Calculated properties

harmonic transition-state theory on rev-vdW-DF2 predicts that CH₃OH(ads) → CH₃O(ads) + H(ads) on Ru(0001) at a CO precoverage of 5.9 nm⁻² (A = 1.02 nm²) (remark: this method missed its lab check on clean surfaces' barriers; any barrier to entering the layer is left out) has a log10 of the reaction probability per collision from the gas (300 °C, if the layer doesn't block it) of -1.8.
harmonic transition-state theory on r2SCAN+rVV10//rev-vdW-DF2 predicts that the reaction SiH3N(CH3)2* → SiH2N(CH3)2* + H* on Si-terminated IrSi(011) (axes b < a < c) precovered with 3.8 N(CH3)2 per nm² (A = 1.57 nm²) (remark: the same calculation in rev-vdW-DF2 missed its lab check on clean surfaces' barriers; the layer rearranges into a higher form than its reference, and a lower one may exist; any barrier to entering the layer is left out; may be too fast, as any rise to the separated fragments isn't counted) has a log10 of the reaction probability per collision from the gas (300 °C, if the layer doesn't block it) of -2.8.
harmonic transition-state theory on rev-vdW-DF2 predicts that the elementary step N₂H₄* → NH₂NH* + H* on Cl-covered Mo(321) with 7.2 preadsorbed Cl atoms per nm² (A = 1.11 nm²) (remark: this method missed its lab check on clean surfaces' barriers; any barrier to entering the layer is left out) has a log10 of the reaction probability per collision from the gas (300 °C, if the layer doesn't block it) of 0.0.
harmonic transition-state theory on optB88-vdW//rev-vdW-DF2 gives the reaction Al(CH3)3* → Al(CH3)2* + CH3* on Rh(211) precovered with 1.7 hfac per nm² (1.78 nm² cell, hfac: hexafluoroacetylacetonate) (remark: the same calculation in rev-vdW-DF2 missed its lab check on clean surfaces' barriers; the layer has a lower arrangement that the search missed; the layer rearranges into a higher form than its reference, and a lower one may exist; the search may have missed a lower arrangement of the layer; may be too fast, as any rise to the separated fragments isn't counted) a log10 of the reaction probability per collision from the gas (300 °C, if the layer doesn't block it) of 0.0.